First-principles data

[r2SCAN on HSE06 geometries] 4H-silicon carbide, B replacing Si next to B replacing Si (B(Si)–B(Si)), 4H polytype, charge -1, spin 1/2, on the hexagonal site of Si and the hexagonal site of Si, about C1 symmetry, nucleus: Si with 4 C at 1.87 to 1.90 Å, 1.87 Å from the atom with the most spin, mean of 2 alike (remark: the isotropic part lacks core polarization): isotropic hyperfine constant a(²⁹Si) = 27.0 MHz, b(²⁹Si) (A∥ = a + 2b) = 0.84 MHz
[PBEsol on HSE06 geometries] β-silicon nitride (space group P6_3/m), P replacing Si next to interstitial H (P(Si)–H(i)), charge -1, spin 1/2, about C1 symmetry, nucleus: Si with 4 N at 1.73 to 1.75 Å, 2.91 Å from the atom with the most spin (remark: this charge is never the stable one; the isotropic part lacks core polarization): isotropic hyperfine constant a(²⁹Si) = -32.9 MHz, b(²⁹Si) (A∥ = a + 2b) = -2.07 MHz
[r2SCAN on HSE06 geometries] diamond cubic Si (space group Fd-3m), Al on Si's site next to interstitial O, charge 0, spin 1/2, about Cs symmetry, nucleus: Si with 3 Si at 2.32 to 2.35 Å and 1 Al at 2.39 Å, 4.17 Å from the atom with the most spin, mean of 2 alike (remark: this charge is never the stable one; probably depends on the cell's size; sensitive to the k-mesh; the isotropic part lacks core polarization): isotropic hyperfine constant a(²⁹Si) = -7.63 MHz, b(²⁹Si) (A∥ = a + 2b) = -3.81 MHz
[HSE06 hybrid DFT] α-quartz silicon dioxide (space group P3_221), As replacing Si next to a missing Si atom (As(Si)–v(Si)), charge 0, spin 1/2, about C1 symmetry, nucleus: Si with 4 O at 1.60 to 1.61 Å, 4.13 Å from the atom with the most spin (remark: the isotropic part lacks core polarization): isotropic hyperfine constant a(²⁹Si) = -0.61 MHz, b(²⁹Si) (A∥ = a + 2b) = -0.25 MHz